Calculated properties

[r2SCAN+rVV10] tetragonal (P42/nmc) HfO2 with Y on 12.5% of the cation sites, Si on 6.25% of the cation sites and compensating vacancies on 3.12% of the O sites, stress-free, one quasi-random Hf26Y4Si2O62 cell (remark: not checked against measurements; the tetragonal cell is distorted, and is tetragonal only on average; the cell is held, and may deform if free): mean optical permittivity = 4.51
[DFT (LDA)] tetragonal (P42/nmc) ZrO2 with Mg on 3.12% of the cation sites and compensating vacancies on 1.56% of the O sites, clamped to the polar phase's (001) plane at -2% biaxial strain, in its own lowest orientation, one quasi-random Zr31MgO63 cell (remark: not checked against measurements): mean optical permittivity = 5.52
[DFT-PBEsol] tetragonal (P42/nmc) HfO2 with N on 6.25% of the anion sites and compensating vacancies on 3.12% of the O sites, stress-free, Hf32O58N4 cell (remark: not checked against measurements; the tetragonal cell is distorted, and is tetragonal only on average): mean optical permittivity = 5.33
[DFT-PBEsol] t-Hf₀.₅Zr₀.₅O₂:Ca (P42/nmc) with 3.12% Ca on the cation sublattice and 1.56% charge-compensating V_O on the O sublattice, polar-phase (111) in-plane lattice, ε∥ = -1%, this phase in its lowest-energy epitaxial orientation, single quasirandom Zr₁₆Hf₁₅CaO₆₃ supercell (remark: not checked against measurements; the tetragonal cell is distorted, and is tetragonal only on average): mean optical permittivity = 5.29
[DFT-r2SCAN] monoclinic (P21/c) Hf0.5Zr0.5O2 with Sb on 18.8% of the cation sites and compensating vacancies on 4.69% of the O sites, stress-free, one quasi-random Hf13Zr13Sb6O61 cell (remark: not checked against measurements): mean optical permittivity = 4.96
[r2SCAN+rVV10] tetragonal (P42/nmc) ZrO2 with Ge on 18.8% of the cation sites, stress-free, one quasi-random Zr26Ge6O64 cell (remark: not checked against measurements): mean optical permittivity = 4.93
[DFT-r2SCAN] charge-compensated W-doped polar orthorhombic Hf₀.₅Zr₀.₅O₂ (Pca2_1) with W on 6.25% and vacancies on 3.12% of the cation sites, 0 GPa, Zr₁₅Hf₁₄W₂O₆₄ quasirandom supercell, single configuration (remark: not checked against measurements): mean optical permittivity = 4.96
[DFT-PBEsol] ZrO₂:La,Ti (P21/c monoclinic), La on 12.5% and Ti on 6.25% of cation sites, compensating vacancies on 3.12% of O sites, 0 GPa, Zr₂₆La₄Ti₂O₆₂ quasirandom supercell, single configuration (remark: not checked against measurements): mean optical permittivity = 5.31
[DFT (LDA)] tetragonal (P42/nmc) ZrO₂ with uncompensated O vacancies on 1.56% of the O sites, lattice-matched to the (001) plane of the polar phase at 0% biaxial strain, in its own lowest-energy orientation, Zr₃₂O₆₃ supercell (remark: not checked against measurements): mean optical permittivity = 5.80
[DFT (LDA)] P21/c monoclinic ZrO₂ with cation-site Nb (6.25%) and anion-site N (3.12%), 0 GPa, Zr₃₀Nb₂O₆₂N₂ quasirandom supercell, single configuration (remark: not checked against measurements): mean optical permittivity = 5.53
[DFT-PBEsol] tetragonal (P42/nmc) HfO2 with N on 3.12% of the anion sites and F on 3.12% of the anion sites, stress-free, Hf32O60N2F2 cell (remark: not checked against measurements; the tetragonal cell is distorted, and is tetragonal only on average): mean optical permittivity = 5.15
[DFT-r2SCAN] carbon-doped ZrO₂ in the polar Pca2_1 phase, C on 3.12% of cation sites, 0 GPa, Zr₃₁CO₆₄ quasirandom supercell, single configuration (remark: not checked against measurements): mean optical permittivity = 4.95